Calculated properties

InP, Rh_In, N↑ − N↓ equivalent to 1 μB at q = +1 and 2 μB at q = 0 by HISS (remark: the spin is unsure) → ΔQ (+1/0) 2.52 amu^½ Å, largest atom displacement on changing charge state, +1/0 0.13 Å
α-AlF3 (space group R-3c), O on F's site by DD-RSH-CAM → nearest-neighbour O–F distance, charge state +2 1.28 Å, magnitude of the O displacement from its lattice site for defect charge +2 0.58 Å
(CH3)3CN-precovered Mo(321) (3.0 (CH3)3CN per nm²) with adsorbed CHOH, lateral cell area: 1.67 nm² by rev-vdW-DF2 (remark: this method missed its lab check on clean surfaces; the layer rearranges into a lower form than its reference; the search may have missed a lower arrangement of the layer) → formation energy relative to CH4(g), H2O(g) and H2(g) 1.16 eV
first transition state in the aqueous oxidation of the Si-Si bond of SiH3-SiH3 (a cluster model of silicon) by HO2⁻, no further explicit waters, etchant at 1 mol/L, multistep oxidation; at this point: Si-O forms by B3LYP-D4/C-PCM → Si–Si(leaving group) distance 2.352 Å, modulus of the imaginary frequency ωi 64 1/cm
gaseous B(CH2Ph)Cl2, name: (benzyl)dichloroborane by binary-encounter-Bethe (BEB) theory on G0W0 levels//ωB97X-D3(BJ) (remark: not checked against measurements) → electron energy at the ionization cross section maximum 71 eV
low-cristobalite SiO2(101) carrying 4.9 single silanol (≡Si–OH) sites per nm², etch step (*O)3SiF + HF(g) → (*O)2SiF2 + *OH (HF breaking the Si-O back bond; biaxially strained by -2%), 1.57 nm² slab model by r2SCAN+rVV10 (remark: charges from the smooth valence density) → total Bader charge of the gas-derived atoms at the transition state -0.10 e, net charge of the gas-derived atoms from Bader analysis of the adsorbed product state -0.14 e
(Na, Y) co-doped layered hexagonal ZnO with 4.17% Na and 4.17% Y on the cation sites, layers held flat, zero external stress, random alloy modelled by one Zn44Na2Y2O48 SQS by r2SCAN+rVV10 (remark: not checked against measurements) → ΔE relative to wurtzite 84.4 meV per formula unit
overall reaction MoF6(g) + 4 SiH3N(CH3)2(g) = MoSi2(s) + 2 SiHF3(g) + 4 HN(CH3)2(g) + 3 H2(g) by RPBE//rev-vdW-DF2 (remark: this method missed its lab check, putting depositions too far uphill) → ZPE-uncorrected reaction energy (electronic energies only) -7.06 eV, reaction free energy at 200 °C with each gas at 1 bar -9.05 eV, reaction free energy at 300 °C with each gas at 1 bar -9.50 eV, reaction free energy at 400 °C with each gas at 1 bar -9.95 eV
InAs cluster model In(OH)2(H2O)-AsH2 in the intermediate state of its In–As bond-breaking reaction with OH⁻ in water, 2 further explicit waters, etchant at 1 mol/L, hydrolysis; at this point: with the bond broken and no new group other than water on the metal by B3LYP-D4/C-PCM → distance between the central In and the leaving As 4.281 Å
breakdown of CHC(C)O already adsorbed on iridium (100) into CCO* and CH* by r2SCAN+rVV10//rev-vdW-DF2 (remark: the same calculation in rev-vdW-DF2 missed its lab check) → Ea from the adsorbed reactant 0.82 eV
diffusion of Ru within the plane of the Σ3 (112)/[1-10] symmetric tilt GB of FCC Rh by RPBE (remark: the same calculation in r2SCAN missed its lab check) → Ru_Rh–V_Rh pair migration barrier along [1-10] 1.14 eV, Ru_Rh–V_Rh pair migration barrier along [11-1] 1.13 eV, activation energy for migration of the Ru interstitial or interstitialcy along [1-10] 0.79 eV, activation energy for migration of the Ru interstitial or interstitialcy along [11-1] 0.79 eV
adsorbed AlCl3 on the Al-terminated (110) surface of Al3Ti at a preadsorbed Al coverage of 17.1 atoms nm⁻², lateral cell area: 1.4 nm² by r2SCAN+rVV10//rev-vdW-DF2 (remark: the same calculation in rev-vdW-DF2 missed its lab check on clean surfaces; the surface itself rearranges) → ΔE_ads (negative for stable adsorption) -1.17 eV, change in adsorption energy relative to the clean surface (positive = weaker binding) 0.97 eV
reaction Si2H6* → 2 SiH3* on Si-terminated IrSi(011) (axes b < a < c) precovered with 8.9 Cl per nm², lateral cell area: 1.57 nm² by rev-vdW-DF2 (remark: not checked against measurements) → reaction energy with each species adsorbed separately -2.21 eV
ordered Ga0.75Al0.25P (space group P-43m), Fe_Al, ordered alloy, at the chemical-potential limit that minimizes the defect formation energy, μ_Fe = -0.09 eV and μ_Al = -0.69 eV referenced to the elements by r2SCAN with HSE06 band edges (remark: not converged with the cell's size; not checked against measurements) → formation energy E_f of the defect with charge +1 for a Fermi level at the top of the valence band 1.63 eV
clean Ni(111), ordered monolayer of the amine C8H19N (R-NH2 → RNH2*, R = octyl), 4.81 molecules/nm², 1 per cell by r2SCAN+rVV10 on rev-vdW-DF2 geometries (remark: this kind of calculation missed its lab check; such changes were mostly too negative) → work function shift ΔΦ on coating -3.02 eV
extra carbon atom in an interstitial position near the SiO2/SiC(1-100) boundary (4H polytype), 1.0 Å into the amorphous SiO2 from interface 2, bonded to 1 C + 1 O at charge +2, bonded to 1 C + 1 O + 1 Si at charge -2, Fermi level at the VBM of 4H-SiC, against graphite by HISS (remark: one site in one model; not converged with the cell's size; not checked against measurements) → ΔHf (q = -2) 10.31 eV
W (space group Im-3m), ordered alloy with Ag on 1 of 16 W sites, neutral W15Ag cell of symmetry Pm-3m, in tension along [100], other stresses relaxed by r2SCAN → d(W–W) (most elongated W–W bond, tensile strain ε = 20%) 3.856 Å
amorphous Ga-Zn oxide (Ga:Zn = 1:2), Zn atom (bonded to 4 O at 1.95 to 2.12 Å), defect-free, quenched sample 4 by r2SCAN (remark: such values missed their lab check; a learned potential made the glass) → ⁶⁷Zn NQCC (C_Q) 30.4 MHz, asymmetry parameter η of the electric field gradient tensor 0.55
AlN, Ru_Al, charge -1, spin 1, about C3v symmetry, nucleus: Al with 4 N at 1.88 to 1.90 Å, 5.41 Å from the atom with the most spin, mean of 3 alike by DD-PBE0 on HSE06 geometries (remark: the ground state is unsure) → quadrupole coupling constant CQ(²⁷Al) 2.10 MHz, net unpaired spin inside the atomic Voronoi polyhedron 0.001 electrons
h-BN (space group P6_3/mmc), Mg_B–v_N, at the measured lattice, charge +1, spin 1/2, about Cs symmetry, nucleus: B with 3 N at 1.42 to 1.47 Å, 1.42 Å from the atom with the most spin, mean of 2 alike by HSE06 (remark: in a test radical the isotropic part was over 25% off the all-electron value) → isotropic hyperfine parameter a for ¹¹B 1.84 MHz, A_dip(¹¹B) (A∥ = A_iso + 2A_dip) 4.66 MHz
aminated m-HfO2(001) carrying 3.8 μ2-NH2 and 3.8 μ2-OH per nm², band of the O-H stretch of hydrogen-bonded OH bonded to three Hf (one mode per cell) at the reacting site after the step N-H* + HfCl4 → N-HfCl3* + HCl, A_cell = 1.1 nm² by PBEsol (remark: not checked against measurements; the product may have lower forms; rough, from few k-points) → in-plane IR intensity per cell (x + y) 400 km/mol
a bilayer of SnSSe (S-Sn-Se from the bottom) on SnSe2 sliding from AbC AbC to AbC BcA stacking, sites lettered from the bottom, anions in capitals, strained to a common lattice by HSE06-D3(BJ) on r2SCAN+rVV10 geometries (remark: not checked against measurements) → change in the electrostatic potential step (top vacuum minus bottom vacuum) 41.7 mV, switchable vertical polarization in 2D (half the absolute difference in areal dipole density between the two states) 0.185 pC/m
the Si vacancy on Si-terminated MnP-type PdSi(001), ideal cut, lowest-energy termination by PBEsol (remark: not checked against measurements; its lowest form is 2 × Si vacancy plus Si adatom; a lower form of the defect may exist; may depend on the cell's size; may not be converged with the cell's size; this ideal face wouldn't be stable in equilibrium) → E_f,eff (300 °C, stoichiometric bulk reference) -1.59 eV
WSi2 (space group I4/mmm), vacancy-mediated migration of osmium, at a W lattice site with a paired W vacancy, rich limits bounded by the pure elements or by spontaneously forming vacancies, no competing compounds included by r2SCAN (remark: this method missed its lab check; may not be converged with the cell's size; an upper bound; diffusion in real samples may be far faster) → diffusion activation energy at the equilibrium vacancy concentration under W-rich conditions 10.01 eV, diffusion activation energy at the equilibrium vacancy concentration under Si-rich conditions 9.07 eV
Si (space group Fd-3m), interstitial molybdenum atom at a 90° Shockley partial dislocation, Burgers vector 1/6⟨112⟩, line along ⟨110⟩, glide plane (111), core structure: glide set, with the single-period reconstruction, one defect per 15.4 Å of line by r2SCAN (remark: this method missed its lab check; the clean core has a lower form, which was corrected for) → defect–dislocation interaction energy at defect charge q = 0, with attraction counted as positive 0.58 eV, defect–dislocation interaction energy at defect charge q = +1, with attraction counted as positive 0.51 eV
O vacancy with added NH near the interface of SiO2 on Si0.5Ge0.5(001) strained to Si, 0.3 Å deep in Si0.5Ge0.5, measured from interface 1 by HISS (remark: one site in one model; not checked against measurements) → BE relative to a free NH radical (positive = bound), charge state 0 initial and final 6.29 eV, NH binding energy (positive = bound), free-radical reference, Fermi level at the top of the Si0.5Ge0.5 valence band 6.29 eV, ΔEb (positive if bound) vs. free •NH, EF = (E_VBM + E_CBM)/2 of Si0.5Ge0.5 6.29 eV, E_bind (> 0 for bound) with respect to free NH•, EF at CBM(Si0.5Ge0.5) 6.29 eV
Te on Si's site near the interface of pseudomorphic Si0.75Ge0.25 on Si(001), 2.0 Å into the Si from interface 1, at a site bonded to 4 Si, Fermi level at the VBM of Si0.75Ge0.25, against trigonal Te and Si by r2SCAN (remark: one site in one model; not checked against measurements) → ΔHf (q = +2) 1.61 eV, ΔHf (q = +1) 1.80 eV, ΔHf (q = 0) 2.23 eV
hydroxylated wurtzite ZnO(0001), with 5.6 bridging OH per nm², surface Zn atom (bonded to 3 O, and to O of the adsorbate; 1.2 Å below the adsorbate-free surface's top heavy atom) beside the adsorbed product of the step O-SnCl3* + H2O → O-SnCl2(OH)* + HCl (earlier: SnCl4 binds at O-H and loses Cl as HCl), coverage 0.92 per nm² by PBEsol ΔSCF on r2SCAN+rVV10 geometries (remark: its lab check passed, but had no case like this; the slab has an unscreened polarization field; the slab's own field lowers the top's lines by roughly 0.2 eV against the substrate's; its calibration, in a metal, may not carry over; the product may have lower forms) → EB(Zn 2p3/2) (adsorbate-free surface E_vac = 0, calibrated to one experimental line) 1024.28 eV
gas-phase dissociative ionization e⁻ + MoCpCl2 → MoCl2⁺ + Cp + 2 e⁻ by CCSD(T)//ωB97X-D3(BJ) (remark: not checked against measurements) → Eth (thermochemical, 0 K) 12.57 eV
reaction Ru(C6H6)(tmm)* → Ru(cyclo[CCHCHCHCHCH])(tmm)* + H* on Ru(0001) precovered with 3.1 tmm per nm², 1.59 nm² cell, tmm: trimethylenemethane by r2SCAN+rVV10//rev-vdW-DF2 (remark: the same calculation in rev-vdW-DF2 missed its lab check on clean surfaces' barriers; the barrier may be too high, as the path starts above the reactants' lowest state; it binds differently on the clean surface) → ETS(covered) − ETS(clean), both relative to the gas phase 2.37 eV
Cs/1H-WSe2 free-standing monolayer with two adjacent top-face Se monovacancies (one Cs atom), where the adatom comes to rest after approaching the upper face by r2SCAN+rVV10 → electrons lost by Cs according to Bader charge analysis 0.86 e, site-projected moment of Cs (Hirshfeld scheme) 0.01 μ_B, total spin magnetic moment 1 μ_B, shortest Cs-Se distance 3.67 Å, shortest Cs-W distance 4.13 Å
fluorine incorporated in place of oxygen in the amorphous InGaZnO4 network, site: O, original coordination: 3 In (2.05, 2.06, 2.12 Å), Fermi level: CBM, reference states: ½F2 and ½O2 by HISS (remark: a learned potential made the glass; not checked against measurements; one site in one model; includes a lasting rearrangement of the glass) → charged-state formation energy (q = -1) 1.10 eV